Computed values

Crystal & Method & Shortest bond from adsorbate C to surface Mo [Å] & Shortest bond from adsorbate H to surface Mo [Å] & Shortest bond from adsorbate N to surface Mo [Å] & Longest C-H bond length within the adsorbate [Å] & C-N bond length within the adsorbate [Å] & N-H bond length within the adsorbate [Å] \\
\hline
CH2NH adsorbed on the Mo(110) surface & rev-vdW-DF2 & 2.29 & 2.05 & 2.11 & 1.16 & 1.46 & 1.02 \\